First-principles data

At the r²SCAN+rVV10 level, Br4CuKTl [P21/m, monoclinic] shows an energy above the convex hull of 34 meV atom⁻¹, a cohesive energy E_c of 2.89 eV atom⁻¹, a mass density of 4.87 g/cm³ and an E_form (SOC) of -0.961 eV atom⁻¹.